First-principles data

| Compound | Space group | System | Method | Remark | Result |
|---|---|---|---|---|---|
| tetragonal Cs2InPBr6 | No. 123 | - | r2SCAN | - | density 4.358 g/cm³; mean distance to the nearest neighbour 2.935 Å; lattice constant a 5.546 Å; lattice constant c 11.04 Å; mean distance from the In site to its 4 nearest neighbours 2.773 Å |
| monoclinic Si11C | No. 6 | (001) biaxial strain, ε∥ = +1%, ε⊥ = 0 | r2SCAN | - | mean distance to the nearest neighbour 2.214 Å; shortest distance from Si to its first shell of neighbours 1.945 Å; longest distance from Si to its first shell of neighbours 2.472 Å |
| indium oxychloride (InOCl) | - | sheet | r2SCAN | - | theoretical smallest direct gap 3.614 eV |
| TiSi3C4 | P3m1 | -3% uniaxial strain along [11-20] | LDA | doubtful | hole mass (harmonic mean over directions) 0.799 m_e |